Computed values

La₄Se₂Br₃ in P3̄m1, No. 164 by r2SCAN+rVV10 → work function of the lowest termination of the easiest face 3.90 eV